Calculated properties

1. Co2HfSi2 (I4/mmm), [100]–[001] shear strain: +2.4%: LDA (VWN) density of states within about 0.2 eV of the Fermi energy 0.524 states/eV per atom
2. La2Ni2GeSi (P-6m2): LDA density of states within about 0.2 eV of the Fermi energy 0.899 states/eV per atom, Voigt–Reuss–Hill shear modulus 30.26 GPa, VRH-averaged elastic modulus E 82.78 GPa, elastic tensor component C11 152.3 GPa, elastic tensor component C12 110.0 GPa, elastic tensor component C13 69.43 GPa